DFT results

Crystal, Space group, Theory, Result
VMoO5(OH), No. 1, DFT-r2SCAN, cohesive energy 5.32 eV/atom
TiAs (titanium arsenide), No. 225, DFT-r2SCAN, cohesive energy 4.73 eV/atom
Na2TiO3, No. 15, r²SCAN+rVV10, cohesive energy 5.29 eV/atom
Ta3W5ReRu, P4mm, DFT-r2SCAN, cohesive energy 7.94 eV/atom; states at Fermi level 0.498 per eV per atom